Simulation summary

one adsorbed S atom on an Nb(110) substrate was studied in r2SCAN+rVV10, where its distance to the nearest Nb atom (at the easiest hop's saddle) equals 2.39 Å, its height above the clean surface's outermost atom (at the easiest hop's saddle) equals 1.78 Å, its Bader charge (at the easiest hop's saddle) equals -1.04 e and its magnitude of its Hirshfeld spin moment (at the easiest hop's saddle) equals 0.00 μB.